Calculated properties

| compound | space group | system | functional | remark | result |
|---|---|---|---|---|---|
| InGaZnO4 | P2/m | Pt on Ga's site, with its cations ordered, net spin 0 μB at charge +1 and 1 μB at charge 0 | r2SCAN + one-dimensional multiphonon theory with HSE06 coupling | a lower electronic state was found; such values missed their lab check badly, and real capture can be far faster | σp (direct multiphonon, 300 K, q = 0) 2e-16 cm² |
| 4H-SiC | P63mc | Re on Si's site, on the quasi-cubic site of Si, net spin 1 μB at charge +2 and 2 μB at charge +1 | DD-r2SCAN + one-dimensional multiphonon theory with HSE06 coupling | such values missed their lab check badly, and real capture can be far faster | σp (direct multiphonon, 300 K, q = +1) 8.2e-19 cm² |
| monoclinic HfO2 | P21/c | interstitial Ru, net spin 0 μB at charge 0 and 1 μB at charge -1, in a metastable form at charge -1 | HISS + one-dimensional multiphonon theory with HSE06 coupling | one charge is never the lowest (negative U); near or past the s-wave limit, so it only shows fast capture; such values missed their lab check badly, and real capture can be far faster | electron-capture cross section of the 0 charge state at 300 K, direct multiphonon process 3e-14 cm² |
| c-Si | - | C_i-H_i associate, spin state with total moment 1 μB for defect charge 0 and 0 μB for defect charge -1 | r2SCAN + one-dimensional multiphonon theory with HSE06 coupling | one charge would lose its carrier to a band; such values missed their lab check badly, and real capture can be far faster | electron-capture cross section of the 0 charge state at 300 K, direct multiphonon process 9.4e-16 cm² |
| wurtzite GaN | P63mc | Mn_Ga-V_Ga associate, spin state with total moment 4 μB for defect charge +1 and 5 μB for defect charge 0 | DD-r2SCAN + one-dimensional multiphonon theory with HSE06 coupling | the spin is unsure; from an extrapolated curve; other routes probably dominate; such values missed their lab check badly, and real capture can be far faster | electron-capture cross section of the +1 charge state at 300 K, direct multiphonon process 1.3e-24 cm² |
| ordered Hf0.5Zr0.5O2 | Pc | Pt_Hf, spin state with total moment 1 μB for defect charge -3 and 0 μB for defect charge -4 | r2SCAN + one-dimensional multiphonon theory with HSE06 coupling | it has rearranged away from the named sites; one charge is never the lowest (negative U); one vibration describes it poorly; the repulsion is overstated; such values missed their lab check badly, and real capture can be far faster | electron-capture cross section of the -3 charge state at 300 K, direct multiphonon process 7.6e-21 cm² |
| β-Si3N4 | - | Pt_i, spin state with total moment 0 μB for defect charge +2 and 1 μB for defect charge +1 | HSE06 + one-dimensional multiphonon theory | the spin is unsure; a lower electronic state was found; such values missed their lab check badly, and real capture can be far faster | σp (direct multiphonon, 300 K, q = +1) 1.8e-20 cm²; σp (direct multiphonon, 150 K, q = +1) 1.4e-21 cm²; σp (direct multiphonon, 450 K, q = +1) 5.2e-20 cm²; hole trapping coefficient at 300 K via direct multiphonon emission, trap charge state +1 prior to capture 2.1e-13 cm³/s; apparent activation energy Eσ for hole capture at charge +1, from the cross-section near 300 K 0.08 eV |
| alpha-Al2O3 | R-3c | interstitial C, net spin 0 μB at charge +4 and 1 μB at charge +3, in a metastable form at charge +3 | HSE06 + one-dimensional multiphonon theory | the same atoms are lower as another defect; an unsure charge correction; from an extrapolated curve; near or past the s-wave limit, so it only shows fast capture; such values missed their lab check badly, and real capture can be far faster | electron-capture cross section of the +4 charge state at 300 K, direct multiphonon process 1.5e-12 cm²; electron-capture cross section of the +4 charge state at 150 K, direct multiphonon process 2.4e-12 cm²; electron-capture cross section of the +4 charge state at 450 K, direct multiphonon process 1.2e-12 cm²; nonradiative electron capture coefficient at 300 K, direct multiphonon emission, for a center initially in charge state +4 2.7e-05 cm³/s; Eσ for electron capture near 300 K, initial charge state q = +4 -0.02 eV |